Hf<sub>3</sub>SSe<sub>5</sub> in Cm, #8, ultrathin sheet, layer count 1 | r²SCAN+D3(BJ) | cleavage energy: 0.33 J m⁻²
ordered InSe<sub>0.5</sub>S<sub>0.5</sub> in Cm, #8 | PBE+D3(BJ) | atomic volume: 27.5 Å³ per atom
CoPdAs in Pnma, (010) surface, 3.7 Å film | GGA-PBEsol | electron work function: 4.78 eV
iron thioindate in I4<sub>1</sub>/amd, #141, Au on the Fe site, sublattice concentration 1/4 | rSCAN | average DOS within approximately ±0.4 eV of the Fermi level: 0.243 states/eV per atom | spin polarization near the Fermi level: -91.16 % | total magnetization of the cell: 13 Bohr magnetons | maximum spin magnetic moment on a single atom: 3.563 Bohr magnetons
B1 rubidium hydride, (110) slab, d<sub>slab</sub> = 12.6 Å | LDA | surface energy: 0.36 J m⁻²
CsCl-type AlNi, (110) slab, d<sub>slab</sub> = 16.4 Å | LDA (remark: doubtful: it includes the strain energy of another functional's geometry) | surface energy: 2.12 J m⁻²
Nb<sub>2</sub>AlC MAX phase in P6<sub>3</sub>/mmc, #194, N on the C site, sublattice concentration 1/8 | GGA-PBEsol | lattice parameter along the a axis: 3.086 angstrom | lattice constant c: 13.83 angstrom | ⟨d⟩ from the doped site to its 6 NNs: 2.159 angstrom | ΔV/V (per-atom volumes): -0.285 %
CaCdF<sub>4</sub> in R-3m, #166, Au on the Ca site, sublattice concentration 1/4 | GGA-PBE | lattice parameter along the a axis: 3.911 angstrom | lattice constant c: 19.68 angstrom | ⟨d⟩ from the doped site to its 8 NNs: 2.456 angstrom | ΔV/V (per-atom volumes): 2.002 %